First-principles data

rev-vdW-DF2 gives the CH2/Rh(100) adsorption system a smallest bond length between C of the adsorbate and Rh of the surface of 2.07 Å, a smallest bond length between H of the adsorbate and Rh of the surface of 1.91 Å and a largest C-H bond length inside the adsorbate of 1.25 Å.
rev-vdW-DF2 gives C2H4 adsorbed on the AlCl-precovered (5.9 nm⁻²), Al/Rh-terminated RhAl(110) surface (cell cross-section 1.01 nm^2) a smallest bond length between C of the adsorbate and Rh of the surface of 2.22 Å, a C–H bond distance in the adsorbate of 1.09 Å and an internal C-C bond length of the adsorbate of 1.41 Å.